DFT results

Crystal & Symmetry & System & Functional & Remark & Result & measured \\
\hline
trigonal GeSi7C7Sn & P3m1 & - & PBEsol & - & density of states N(E) averaged over approximately EF ± 0.4 eV 0.137 states/eV per atom & - \\
trigonal ordered W0.375Mo0.625N & P3m1 & +1.6% uniaxial strain along [0001] & PBEsol & - & density of states N(E) averaged over approximately EF ± 0.4 eV 0.387 states/eV per atom; elastic strain energy 5.224 meV atom⁻¹; uniaxial stress (tension positive) 10.88 GPa & - \\
orthorhombic W3TaS8 & Pmm2 & +1% biaxial strain in the (010) plane & GFN1-xTB (tight binding) & - & density of states N(E) averaged over approximately EF ± 0.4 eV 0.289 states/eV per atom; elastic strain energy 2.493 meV atom⁻¹; half-trace of the in-plane stress tensor (compression negative) 2.209 GPa & - \\
hexagonal Zr5HfN6 & P-6m2 & +2.25% shear strain between [0001] and [1-100] & PBEsol & - & density of states N(E) averaged over approximately EF ± 0.4 eV 0.260 states/eV per atom; elastic strain energy 2.252 meV atom⁻¹; shear stress 2.816 GPa & - \\
orthorhombic FeGe2 & Fmmm & +2% biaxial strain in the (110) plane, other dimensions held & RPBE & doubtful: the run may have ended in a false, metastable or unconverged electronic or spin state & density of states N(E) averaged over approximately EF ± 0.4 eV 0.450 states/eV per atom; highest spin magnetic moment among all atomic sites 1.493 μB & unstrained FeGe2 (I4/mcm): ordered moment = 1 μB (for Fe, 4.2 K, approximate) \\
cubic AlNb4Te8 & F-43m & +3% biaxial strain in the (111) plane & optB88-vdW & - & density of states N(E) averaged over approximately EF ± 0.4 eV 0.590 states/eV per atom; elastic strain energy 11.69 meV atom⁻¹; half-trace of the in-plane stress tensor (compression negative) 2.631 GPa & - \\
monoclinic CdSnO2 & Pm & on the lattice of SnZnO2 & RPBE & - & density of states N(E) averaged over approximately EF ± 0.4 eV 0.086 states/eV per atom & - \\
orthorhombic Mg3Pd5 & Pbam & on the lattice of Pd5In3 & PW91 & - & density of states N(E) averaged over approximately EF ± 0.4 eV 0.346 states/eV per atom & - \\
Ba3SnNb2O9 & P4/mmm & - & r²SCAN+rVV10 & - & density of states N(E) averaged over approximately EF ± 0.4 eV 0.185 states/eV per atom & - \\
cubic Fe3N4 & Fd-3m & - & r2SCAN & - & density of states N(E) averaged over approximately EF ± 0.4 eV 0.520 states/eV per atom; spin polarization P close to the Fermi level -10.88 %; highest spin magnetic moment among all atomic sites 2.322 μB & - \\
klockmannite CuSe & P63/mmc & -0.75% biaxial strain in the (0001) plane & PBEsol & - & density of states N(E) averaged over approximately EF ± 0.4 eV 0.322 states/eV per atom & - \\
PbSi2Ge3 & Cm & - & PBE & - & density of states N(E) averaged over approximately EF ± 0.4 eV 0.094 states/eV per atom; G_VRH 36.60 GPa; polycrystalline Young's modulus (Hill) 89.85 GPa & - \\